First-principles data

The 36 Ga atoms in amorphous In-Ga-Zn-O (In:Ga:Zn = 1:2:1) (sample 5, generated by quenching, no defect introduced) was studied in DFT (r2SCAN) (remark: such values missed their lab check; a learned potential made the glass), where its mean size of the quadrupole coupling C_Q of ⁷¹Ga (over all) equals 17.1 MHz, its mean size of the quadrupole coupling C_Q of ⁷¹Ga (over the 27 bonded to 4 O) equals 17.8 MHz and its mean size of the quadrupole coupling C_Q of ⁷¹Ga (over the 9 bonded to 5 O) equals 15.1 MHz.

Within HSE06 on r2SCAN geometries, the 60 Ga atoms in amorphous In-Ga-O with In:Ga = 1:5 (sample 5, generated by quenching, no defect introduced) (remark: such values missed their lab check; a learned potential made the glass) is found to have a mean size of the quadrupole coupling C_Q of ⁷¹Ga (over all) of 18.1 MHz, a mean size of the quadrupole coupling C_Q of ⁷¹Ga (over the 34 bonded to 4 O) of 17.8 MHz and a mean size of the quadrupole coupling C_Q of ⁷¹Ga (over the 25 bonded to 5 O) of 17.7 MHz.

Within HSE06 on r2SCAN geometries, the 12 Ga atoms in amorphous In-Ga-Zn-O (In:Ga:Zn = 1:1:4) (sample 6, generated by quenching, no defect introduced) (remark: such values missed their lab check; a learned potential made the glass) is found to have a mean size of the quadrupole coupling C_Q of ⁷¹Ga (over all) of 15.1 MHz, a mean size of the quadrupole coupling C_Q of ⁷¹Ga (over the 9 bonded to 4 O) of 15.4 MHz and a mean size of the quadrupole coupling C_Q of ⁷¹Ga (over the 3 bonded to 5 O) of 14.4 MHz.

Within DFT (r2SCAN), the 48 Ga atoms in amorphous In-Ga-O with In:Ga = 1:2 (sample 5, generated by quenching, no defect introduced) (remark: such values missed their lab check; a learned potential made the glass) is found to have a mean size of the quadrupole coupling C_Q of ⁷¹Ga (over all) of 15.9 MHz, a mean size of the quadrupole coupling C_Q of ⁷¹Ga (over the 21 bonded to 4 O) of 16.6 MHz and a mean size of the quadrupole coupling C_Q of ⁷¹Ga (over the 27 bonded to 5 O) of 15.3 MHz.

Within DFT (r2SCAN), the 24 Ga atoms in amorphous Ga-Zn oxide (Ga:Zn = 1:2) (defect-free, quenched sample 6) (remark: such values missed their lab check; a learned potential made the glass) is found to have a mean size of the quadrupole coupling C_Q of ⁷¹Ga (over all) of 15.7 MHz, a mean size of the quadrupole coupling C_Q of ⁷¹Ga (over the 20 bonded to 4 O) of 15.3 MHz and a mean size of the quadrupole coupling C_Q of ⁷¹Ga (over the 4 bonded to 5 O) of 17.3 MHz.